Simulation summary

[DFT (PBE)] Zr3CN2 (Immm), (010) surface, 9.2 Å film (remark: doubtful: it includes the strain energy of another functional's geometry): surface energy = 1.36 J/m2